DFT results

A surface Ta atom (bonded to 5 N, and to N of the adsorbate; 0.5 Å below the adsorbate-free surface's top heavy atom; one of 3 alike) beside intact adsorbed benzotriazole on bare, distorted (100) surface of cubic TaN (coverage 0.65 per nm²) was studied in r2SCAN ΔSCF on r2SCAN+rVV10 geometries (remark: its lab check passed, but had no case like this; the thin slab distorts; the surface is metastable, as it has a lower form; the slab is probably too thin, so it may be 0.4 eV off), where its core-level Ta 4f7/2 binding-energy shift (relative to the substrate's own line) equals -0.09 eV, its initial-state part of the Ta 4f7/2 shift (relative to the substrate's own line) equals -0.21 eV and its final-state (screening) part of the Ta 4f7/2 shift (relative to the substrate's own line) equals 0.12 eV.
A surface Ta atom (bonded to 5 O, and to N of the adsorbate; 3.7 Å below the adsorbate-free surface's top heavy atom) beside intact adsorbed pyridine on amorphous Ta2O5 surface at a coverage of 4.7 OH per nm² (coverage 0.79 per nm²) was studied in PBEsol ΔSCF on r2SCAN+rVV10 geometries (remark: its lab check passed, but had no case like this; one small patch, and a learned potential made the glass; the surface is metastable, as it has a lower form; less sure for a transition metal in a compound), where its core-level Ta 4f7/2 binding-energy shift (relative to the substrate's own line) equals -0.27 eV.
A Ta atom (in Cl4Ta; bonded to 4 Cl, and to 2 O of the surface) of reacted TaCl5 (split into Cl4Ta (on Hf and O) and Cl (on Hf)) on pristine (001) facet of m-HfO2 (coverage 0.95 per nm²) was studied in r2SCAN ΔSCF on r2SCAN+rVV10 geometries (remark: not checked against measurements; the surface is metastable, as it has a lower form; other products may be lower; less sure for a transition metal in a compound), where its core-level Ta 4f7/2 binding-energy shift (relative to Ta bonded to 5 Cl in gaseous TaCl5) equals -1.54 eV, its initial-state part of the Ta 4f7/2 shift (relative to Ta bonded to 5 Cl in gaseous TaCl5) equals -0.39 eV and its final-state (screening) part of the Ta 4f7/2 shift (relative to Ta bonded to 5 Cl in gaseous TaCl5) equals -1.15 eV.
A Ta atom (bonded to 5 F and H) of intact adsorbed TaF5 on H/Si(111) (1 ML, one H on each top Si) (coverage 0.87 per nm²) was studied in PBEsol ΔSCF on r2SCAN+rVV10 geometries (remark: not checked against measurements; less sure, as electrons probably drifted into a level that the hole pulls down; less sure for a transition metal in a compound), where its core-level Ta 4f7/2 binding-energy shift (relative to Ta bonded to 5 F in gaseous TaF5) equals -2.69 eV.
Within HSE06 ΔSCF on r2SCAN+rVV10 geometries, a Ta atom (in C8H20N2OTa; bonded to 2 N and O, and to 3 O of the surface) of the adsorbed product of the step O-Ta(NtBu)(NEt2)2* + H2O → O-Ta(NtBu)(NEt2)(OH)* + HNEt2 (earlier: Ta(NtBu)(NEt2)3 binds at O-H and loses NEt2 as HNEt2) on amorphous InGaZnO4 surface at a coverage of 6.9 OH per nm² (coverage 0.86 per nm²) (remark: not checked against measurements; one small patch, and a learned potential made the glass; the surface is metastable, as it has a lower form; the product may have lower forms; less sure for a transition metal in a compound) is found to have a core-level Ta 4f7/2 binding-energy shift (relative to Ta bonded to 4 N in gaseous Ta(NtBu)(NEt2)3) of 0.14 eV.
A Ta atom (bonded to 5 Cl, and to Ge of the surface) of intact adsorbed TaCl5 on p(2×2) asymmetric-dimer phase of clean Si0.5Ge0.5(100) (coverage 0.82 per nm²) was studied in PBEsol ΔSCF on r2SCAN+rVV10 geometries (remark: not checked against measurements; one random arrangement of the alloy; partly dissociated, with a bond stretched by over 18%; less sure, as electrons probably drifted into a level that the hole pulls down; less sure for a transition metal in a compound), where its core-level Ta 4f7/2 binding-energy shift (relative to Ta bonded to 5 Cl in gaseous TaCl5) equals -3.00 eV.